NiAs-type PtBi was studied in r2SCAN, where its density equals 14.58 g/cm³, its energy above competing phases equals -71 meV/atom, its cohesive energy equals 4.26 eV/atom and its states at Fermi level equals 0.44 per eV per atom.
Within PBE0, SrZrF₆ (Fm3̄m) is found to have a net moment of 0.00 μB per atom.